Computed values

Within r²SCAN, an O atom (bonded to 3 Ga; 3.38 Å from the defect) at an O vacancy with two H 3.4 and 5.8 Å away (charge +2; as one H on metal and a hydroxyl; the missing O was bonded to 2 Ga and 1 Zn; the metals nearest to the vacant site are Ga at 1.7 Å, Ga at 2.0 Å, Zn at 2.2 Å, Ga at 3.3 Å and Zn at 3.4 Å) in non-crystalline Ga-Zn oxide of metal composition Ga:Zn = 2:1 (remark: such values missed their lab check; a learned potential made the glass; includes a lasting rearrangement of the glass) is found to have a C_Q(¹⁷O) of 5.76 MHz and a quadrupolar asymmetry of 0.29.
An O atom (of a hydroxyl; neighbours Ga at 1.90 Å (which has 5 O), Zn at 1.95 Å (4 O), In at 2.65 Å (6 O); H at 1.002 Å; 1.0 Å from the defect) at interstitial H (charge -1; as a hydroxyl; nearest metals Ga at 2.4 Å, Ga at 2.5 Å, Zn at 2.5 Å, In at 2.7 Å and In at 2.7 Å) in amorphous In-Ga-Zn oxide (In:Ga:Zn = 3:2:1) was studied in r²SCAN (remark: such values missed their lab check; a learned potential made the glass; it may ionize in a larger cell; metals trap two of the electrons, and in HSE06 such forms are almost never as stable as charge +1), where its C_Q(¹⁷O) equals 4.24 MHz and its quadrupolar asymmetry equals 0.46.
An O atom (bonded to 2 In and 1 Ga; to 3 In without the defect; 3.18 Å from the defect) at interstitial H (charge -1; as a hydroxyl; nearest metals In at 2.8 Å, In at 2.8 Å, In at 3.0 Å, In at 3.0 Å and In at 3.2 Å) in amorphous In-Ga oxide (In:Ga = 2:1) was studied in LAK on r2SCAN geometries (remark: such values missed their lab check; a learned potential made the glass; metals trap two of the electrons, and in HSE06 such forms are almost never as stable as charge +1; includes a lasting rearrangement of the glass), where its C_Q(¹⁷O) equals 3.63 MHz.
An O atom (bonded to 2 In and 1 Zn; 2.93 Å from the defect) at an O vacancy holding one H (charge +1; as H on metal; the missing O was bonded to 2 In, 1 Ga and 1 Zn; nearest metals Zn at 2.0 Å, In at 2.2 Å, In at 2.3 Å, Ga at 2.5 Å and In at 3.3 Å) in a-InGaZnO (In:Ga:Zn = 1:2:1) was studied in HSE06 on r2SCAN geometries (remark: such values missed their lab check; a learned potential made the glass), where its C_Q(¹⁷O) equals 5.02 MHz.
An O atom (bonded to 2 In and 1 Zn at 1.94 to 2.10 Å) in non-crystalline In-Zn oxide of metal composition In:Zn = 2:1 (quenched sample no. 3, free of defects) was studied in HSE06 on r2SCAN geometries (remark: such values missed their lab check; a learned potential made the glass), where its C_Q(¹⁷O) equals 5.34 MHz.
An O atom (bonded to 4 Zn; 2.38 Å from the defect) at interstitial H (charge -1; as a hydroxyl; nearest metals Zn at 2.2 Å, Zn at 2.4 Å, Zn at 2.4 Å, Zn at 2.4 Å and Zn at 2.8 Å) in non-crystalline Ga-Zn oxide of metal composition Ga:Zn = 1:5 was studied in HSE06 on r2SCAN geometries (remark: such values missed their lab check; a learned potential made the glass; it may ionize in a larger cell; metals trap two of the electrons, and in HSE06 such forms are almost never as stable as charge +1; includes a lasting rearrangement of the glass; the sign means little, as η is near 1), where its C_Q(¹⁷O) equals -1.30 MHz.
An O atom (bonded to 3 Ga; 3.25 Å from the defect) at an O vacancy holding one H (charge -1; as H on metal; the missing O was bonded to 2 Ga and 1 Zn; nearest metals Ga at 1.9 Å, Zn at 2.1 Å, Ga at 2.6 Å, Zn at 3.0 Å and Zn at 3.1 Å) in non-crystalline Ga-Zn oxide of metal composition Ga:Zn = 1:1 was studied in r²SCAN (remark: such values missed their lab check; a learned potential made the glass; metals trap two of the electrons), where its C_Q(¹⁷O) equals 4.96 MHz and its quadrupolar asymmetry equals 0.33.
Within HSE06 on r2SCAN geometries, an O atom (bonded to 1 In and 2 Ga; 3.46 Å from the defect) at an O vacancy (charge +2; the missing O was bonded to 1 In and 2 Ga; nearest metals Ga at 2.0 Å, Ga at 2.1 Å, In at 2.2 Å, Ga at 3.3 Å and Ga at 3.5 Å) in non-crystalline In-Ga oxide of metal composition In:Ga = 1:2 (remark: such values missed their lab check; a learned potential made the glass) is found to have a C_Q(¹⁷O) of 4.90 MHz.
An O atom (bonded to 1 In and 2 Ga; 3.31 Å from the defect) at an O vacancy with two H 3.9 and 4.1 Å away (charge 0; as two H on metals; the missing O was bonded to 3 Ga; the metals nearest to the vacant site are Ga at 2.1 Å, Ga at 2.1 Å, Ga at 2.8 Å, Ga at 2.9 Å and Ga at 2.9 Å) in amorphous In-Ga oxide (In:Ga = 1:5) was studied in r²SCAN (remark: such values missed their lab check; a learned potential made the glass; includes a lasting rearrangement of the glass), where its C_Q(¹⁷O) equals 5.18 MHz and its quadrupolar asymmetry equals 0.41.
An O atom (bonded to 1 In and 2 Ga; 2.98 Å from the defect) at interstitial H (charge -1; as a hydroxyl; nearest metals Ga at 2.3 Å, Ga at 2.5 Å, Ga at 2.5 Å, Ga at 2.9 Å and In at 3.3 Å) in a-InGaZnO (In:Ga:Zn = 1:4:1) was studied in r²SCAN (remark: such values missed their lab check; a learned potential made the glass; metals trap two of the electrons, and in HSE06 such forms are almost never as stable as charge +1; includes a lasting rearrangement of the glass), where its C_Q(¹⁷O) equals 4.84 MHz and its quadrupolar asymmetry equals 0.68.
Within r²SCAN, an O atom (bonded to 2 Ga and 1 Zn; 2.01 Å from the defect) at interstitial H (charge -1; as a hydroxyl; nearest metals Ga at 2.5 Å, Ga at 2.8 Å, Ga at 2.8 Å, Ga at 2.8 Å and Zn at 3.2 Å) in non-crystalline Ga-Zn oxide of metal composition Ga:Zn = 5:1 (remark: such values missed their lab check; a learned potential made the glass; metals trap two of the electrons) is found to have a C_Q(¹⁷O) of 3.18 MHz and a quadrupolar asymmetry of 0.52.
An O atom (bonded to 3 In and 1 Zn; 2.95 Å from the defect) at an O vacancy holding two H (charge 0; as two H on metals; the missing O was bonded to 2 In and 1 Zn; nearest metals Zn at 2.0 Å, In at 2.2 Å, In at 2.5 Å, Zn at 2.7 Å and In at 3.5 Å) in amorphous In-Zn oxide (In:Zn = 5:1) was studied in r²SCAN (remark: such values missed their lab check; a learned potential made the glass; includes a lasting rearrangement of the glass), where its C_Q(¹⁷O) equals -3.16 MHz and its quadrupolar asymmetry equals 0.53.
Within HSE06 on r2SCAN geometries, an O atom (bonded to 2 In and 2 Zn at 2.05 to 2.12 Å) in non-crystalline In-Zn oxide of metal composition In:Zn = 1:1 (quenched sample no. 5, free of defects) (remark: such values missed their lab check; a learned potential made the glass) is found to have a C_Q(¹⁷O) of -3.18 MHz.
An O atom (bonded to 4 In; 3.82 Å from the defect) at an O vacancy holding two H (charge +2; as one H on metal and a hydroxyl; the missing O was bonded to 2 In and 2 Zn; nearest metals In at 2.1 Å, In at 2.1 Å, Zn at 2.2 Å, Zn at 2.5 Å and Ga at 3.4 Å) in amorphous InGaZnO4 quenched at 3 K/ps was studied in LAK on r2SCAN geometries (remark: such values missed their lab check; a learned potential made the glass; the sign means little, as η is near 1), where its C_Q(¹⁷O) equals -1.21 MHz.
Within HSE06 on r2SCAN geometries, an O atom (bonded to 3 In and 1 Ga; 3.15 Å from the defect) at an O vacancy holding one H (charge +1; as H on metal; the missing O was bonded to 2 In and 2 Ga; nearest metals In at 2.1 Å, Ga at 2.2 Å, Ga at 2.4 Å, In at 2.5 Å and Zn at 2.9 Å) in a-InGaZnO (In:Ga:Zn = 2:3:1) (remark: such values missed their lab check; a learned potential made the glass) is found to have a C_Q(¹⁷O) of 3.28 MHz.
An O atom (bonded to 4 Zn at 1.97 to 2.04 Å) in amorphous In-Zn oxide (In:Zn = 1:5) (defect-free, quenched sample 6) was studied in r²SCAN (remark: such values missed their lab check; a learned potential made the glass), where its C_Q(¹⁷O) equals 2.72 MHz and its quadrupolar asymmetry equals 0.74.